Compound	Case	Functional	Remark	Ta 4f7/2 binding energy shift relative to the substrate peak [eV]
bare cubic TaN(100), distorted	surface Ta atom (bonded to 5 N, and to I of the adsorbate; 0.6 Å below the adsorbate-free surface's top heavy atom; one of 2 alike) beside intact adsorbed SiH2I2, coverage 0.65 per nm²	RPBE ΔSCF on r²SCAN+rVV10 geometries	its lab check passed, but had no case like this; the thin slab distorts; the surface is metastable, as it has a lower form; the slab is probably too thin, so it may be 0.4 eV off; at best metastable, as a reacted form is lower	-0.18
amorphous Ta2O5 bearing 4.7 OH groups per square nanometer	surface Ta atom (bonded to 5 O, and to Cl of the adsorbate; 1.9 Å below the adsorbate-free surface's top heavy atom) beside intact adsorbed HfCl4, coverage 0.79 per nm²	HSE06 ΔSCF on r²SCAN+rVV10 geometries	its lab check passed, but had no case like this; one small patch, and a learned potential made the glass; the surface is metastable, as it has a lower form; less sure for a transition metal in a compound	-0.06